{"formula": "monoclinic HfO2", "case": "interstitial O, total magnetic moment 0 μB for q = 0 and 1 μB for q = -1", "xc": "DFT-r2SCAN", "remark": "a lower electronic state was found; one charge is never the lowest (negative U); one vibration describes it poorly; the host also self-traps holes; such barriers missed their lab check, and real ones can be far lower", "classical barrier for hole capture at charge state -1 (configuration-coordinate diagram) [eV]": 0.03}
{"formula": "Ta4N3", "sg": "I4/mmm", "case": "Mo on Ta's site, an ordered alloy, the lowest of the inequivalent sites", "xc": "PBEsol on r2SCAN geometries", "remark": "not checked against measurements", "defect formation energy of dissolved Mo, chemical potentials fixed by bulk Mo and bulk Ta [eV]": 0.97}
{"formula": "wurtzite BeO", "sg": "P63mc", "case": "Hf on Be's site, in the growth that favours it most, with chemical potentials relative to the elements of -0.06 eV for Hf and -0.28 eV for Be", "xc": "r2SCAN with HSE06 band edges", "remark": "not converged with the cell's size; not checked against measurements", "formation energy at the VBM for charge state +1 [eV]": 1.08, "formation energy at the VBM for charge state 0 [eV]": 8.01, "formation energy at the VBM for charge state -1 [eV]": 15.96, "formation energy at the VBM for charge state -2 [eV]": 24.46}
{"formula": "MgO", "case": "O-site P, charge state -1, free-carrier scattering neglected, defect concentration 1 × 10²⁰ cm⁻³", "xc": "r2SCAN + T-matrix and Boltzmann transport", "remark": "this method missed its lab check on dopants that give free carriers; the defect's scattering is probably a little low", "lattice thermal conductivity suppression (1 − κ_L/κ_L,0) at room temperature [%]": 29, "defect contribution to the thermal resistivity at room temperature [m K/kW]": 7.5}
{"formula": "La_Si in the TiN(001)/a-SiO2/TiN(001) stack with 1.7 excess O per nm²", "case": "interface 1, 2.9 Å from the electrode's outermost plane, site bonded to 1 N and 3 O, 8.6×10¹³ /cm²", "xc": "LAK", "remark": "one site in one model; the defect moves or rebonds away from this site", "electrons donated by the defect to the electrode (Bader)": -0.74, "net atomic charge of La from Bader analysis [e]": 2.15}
{"formula": "AlMeCl2 adsorbed on Ru(0001), with a quarter layer of O in hcp hollows (2×2)", "case": "0.99 intact molecules per nm²", "xc": "vdW-DF2", "minimum Al-O distance between adsorbate Al and surface O [angstrom]": 1.84}
{"formula": "disordered RuO2 layer on Ru(0001), with 3.8 OH per nm² (a model of ruthenium's native oxide)", "case": "reaction O-[C4H12NSi]* + MoCl5 → O-MoCl4* + [C4H12NSi]Cl* at a full inhibitor layer of bis(dimethylamino)dimethylsilane (bound by SiMe2(NMe2)2 + H* → SiC4H12N* + C2H7N; 1.9 per nm²), less one molecule per cell,, 1.57 nm² cell", "xc": "r2SCAN+rVV10", "remark": "not checked against measurements; a lower path may exist; from a constrained structure, not a true saddle; one patch of a glass that a learned potential made", "energy of the transition state with respect to the separated reactants [eV]": 2.24}
{"formula": "(111)-oriented TiN with O on every N site of the next growth layer and H attached to one of every three such O atoms", "case": "Cl atom (in ClMoO2; bonded to Mo) of the adsorbed product of the step O-H* + MoO2Cl2 → O-MoO2Cl* + HCl, adsorption density 1.08 nm⁻²", "xc": "r2SCAN ΔSCF on r2SCAN+rVV10 geometries", "remark": "not checked against measurements; an idealized termination; the product may have lower forms", "Cl 2p3/2 XPS chemical shift referenced to Cl bonded to Mo in the free MoO2Cl2 molecule after addition of the adsorbate-free surface's work function [eV]": -4.04, "Cl 2p3/2 BE shift, initial-state part (adsorbate-free surface WF added, reference: Cl bonded to Mo in gas-phase MoO2Cl2) [eV]": -1.48, "final-state term of ΔBE(Cl 2p3/2) vs. Cl bonded to Mo in gas-phase MoO2Cl2, after adding the work function Φ of the adsorbate-free surface [eV]": -2.56}
{"formula": "amorphous Si3N4 with 4.3 NH2 and 4.3 NH per 100 Å² of surface", "case": "reaction N-H* + TaCl5 → N-TaCl4* + HCl, surface cell area 1.16 nm², p = 10 Pa", "xc": "transition-state theory on r2SCAN+rVV10", "remark": "this method missed its lab check on sticking probabilities; its edge-sharing tetrahedra may be unusually reactive; one patch of a glass that a learned potential made; the slab has a lower form", "log10 γ (γ = reaction probability per collision) at 250 °C": 0.0}
{"formula": "the reaction Si2H6* + Br* → SiH3SiH2* + HBr* on Si-terminated C49-TiSi2(021) (axes a < c < b)", "xc": "harmonic transition-state theory on RPBE//rev-vdW-DF2", "remark": "probably too high; only an estimate, as no saddle converged", "common logarithm of the rate constant of the forward reaction in s⁻¹ per site, at 200 °C and unit coverages": 7.4, "common logarithm of the rate constant of the forward reaction in s⁻¹ per site, at 300 °C and unit coverages": 8.3, "common logarithm of the rate constant of the forward reaction in s⁻¹ per site, at 400 °C and unit coverages": 9.0, "log10 of the backward rate constant in site⁻¹ s⁻¹ at 300 °C and unit coverages": 13.1}
{"formula": "LuRuGe", "sg": "Pnma", "case": "r2SCAN structure, axes b < a < c", "xc": "DFT-r2SCAN", "specific Sharvin conductance, (111) plane [×10¹⁵ S/m²]": 0.567}
{"formula": "wurtzite ZnO", "sg": "P63mc", "case": "vacancy of O next to a vacancy of O, charge +1, spin 1/2, about C1 symmetry, nucleus: O with 4 Zn at 1.93 to 2.00 Å, 3.8 Å from the atom with the most spin", "xc": "r2SCAN on HSE06 geometries", "remark": "this charge is never the stable one", "¹⁷O quadrupole coupling constant [MHz]": -0.87, "N↑ − N↓ in the atom's Voronoi cell [electrons]": 0.025}
{"formula": "gaseous InMe2(NiPr2)⁺", "case": "doublet, cation of: (diisopropylamido)dimethylindium", "xc": "ωB97X-D3(BJ)", "Hirshfeld atomic charge of In [e]": 0.66, "net Hirshfeld charge of each methyl (CH3) ligand [e]": -0.08, "Hirshfeld charge on the diisopropylamido ligand [e]": 0.50, "Hirshfeld atomic spin population of indium": 0.01, "spin population (Hirshfeld) of each Me ligand": 0.01, "Hirshfeld spin population on the diisopropylamido ligand": 0.97}
{"formula": "orthorhombic RhSc3C4", "sg": "Immm, no. 71", "case": "structure optimized with r2SCAN, axes chosen so that c > b > a", "xc": "LAK + Boltzmann transport with a constant mean free path", "remark": "the same calculation in r2SCAN missed its lab check; the lattice has imaginary phonons at 295 K in one or more functionals; a component's sign depends on the scattering that is assumed; so anisotropic that a polycrystal's value can lie far from the mean", "low-field ordinary Hall constant at 295 K for a field applied along the a direction (positive if hole-like) [×10⁻¹⁰ m³/C]": -3.55, "ordinary low-field Hall coefficient R_H for B ∥ b at 295 K (negative for electrons) [×10⁻¹⁰ m³/C]": 6.75, "initial slope dρ_H/dB of the ordinary Hall resistivity at 295 K for B ∥ c (negative if electron-like) [×10⁻¹⁰ m³/C]": 3.05, "direction-averaged ordinary low-field Hall coefficient R_H at 295 K (negative for electrons) [×10⁻¹⁰ m³/C]": 2.08}
{"formula": "free-standing (011) slab of polar orthorhombic (Pca21) Hf0.5Zr0.5O2 with 8 cation layers", "case": "spontaneous polarization along c, Hf/Zr/Hf/Zr plane sequence, top and bottom surfaces each with 2 H2O added per 37 Å²", "xc": "r2SCAN+rVV10", "remark": "not checked against measurements", "E(parent bulk) − E(monoclinic P21/c bulk) [meV per cation]": 38.7}
{"formula": "zircon-type HfSiO4", "case": "oxygen divacancy (V_{O}–V_{O}), defect charge of 0", "xc": "DFT-r2SCAN", "remark": "such values missed their lab check", "initial-state chemical shift of the O 1s binding energy with respect to the defect-free host, averaged over 2 atoms located 2.4 Å from the center of the defect [eV]": -0.23, "initial-state chemical shift of the O 1s binding energy with respect to the defect-free host, averaged over 2 atoms located 2.5 Å from the center of the defect [eV]": 0.06, "initial-state chemical shift of the O 1s binding energy with respect to the defect-free host, averaged over 2 atoms located 3.1 Å from the center of the defect [eV]": 0.27, "initial-state chemical shift of the O 1s binding energy with respect to the defect-free host, averaged over 4 atoms located 3.8 Å from the center of the defect [eV]": 0.08, "initial-state chemical shift of the O 1s binding energy with respect to the defect-free host, averaged over 2 atoms located 4.0 Å from the center of the defect [eV]": 0.02}